Hf5In in #189 by DFT-HSE06 => average volume per atom 22.4 Å^3/atom
Rb2AcYTeS3 in #6 by DFT-r2SCAN => directional harmonic mean hole mass ⟨1/m_h*⟩⁻¹ 0.585 m0, maximum phonon frequency at Γ (simulation cell) 243.8 cm^-1, mixing enthalpy with respect to P2/m Rb2AcYTe4 and P2/m Rb2AcYS4 17.86 meV per atom